At the transition-state theory on rev-vdW-DF2//r2SCAN+rVV10 (no better than guessing on published processes) level, the initial uptake of tricarbonyl(trimethylenemethane)ruthenium after the inhibitor aniline (100 Pa; a full layer wherever it stays) on disordered RuO2 layer on Ru(0001), with 3.8 OH per nm² (a model of ruthenium's native oxide) versus amorphous SiO2 with 4.1 OH per nm² (precursor pressure of 10 Pa) (remark: this method missed its lab check on sticking probabilities; first steps on ideal surfaces, not a film's selectivity; one patch of a glass that a learned potential made; the limits are for a further step that takes 1 s or no time; the reference surface relaxed to a lower form; the slab has a lower form; this approach missed its lab check on selectivity; uptake on oxidised Ru may be too low) shows a lower-bound log₁₀ uptake-rate ratio, oxidised Ru/SiO2, at 250 °C of -29.5, a lower-bound log₁₀ uptake-rate ratio, oxidised Ru/SiO2, at 350 °C of -24.6, an upper limit of lg(R_Ru,ox/R_SiO2) at T = 250 °C of -27.1 and an upper limit of lg(R_Ru,ox/R_SiO2) at T = 350 °C of -20.6.